Computed values

We ran r2SCAN meta-GGA on YAgSe<sub>2</sub> [#166] and found that its calculated band gap is 1.97 eV. We ran r2SCAN+rVV10 on KBF4 [I-42m] and found that its calculated band gap is 8.74 eV.